a mean-field microkinetic model on rev-vdW-DF2 (worse than guessing on published processes) gives thermal ALD of NbSi2 on its own Si-terminated (10-12) face with Nb(N(CH3)2)5 in the first half-cycle and SiH3Cl in the second (doses: 10 Pa for 2 s then 100 Pa for 10 s, with 5 s purges) (remark: this model missed its lab check; growth from the precursor alone may be false; the model has no sink for the precursor's carbon, so any that stays limits growth; saturation is unsure, as dense layers rebuild the surface; no growth of NbSi2, with solid SiC favoured; that may be false, as this functional puts deposition too far uphill; not yet steady) a net growth per cycle of niobium at a deposition temperature of 300 °C of 0.00 atoms/nm², a net growth per cycle of silicon at a deposition temperature of 300 °C of 0.0055 atoms/nm², a net growth per cycle of niobium at a deposition temperature of 400 °C of 0.013 atoms/nm² and a net growth per cycle of silicon at a deposition temperature of 400 °C of 0.025 atoms/nm².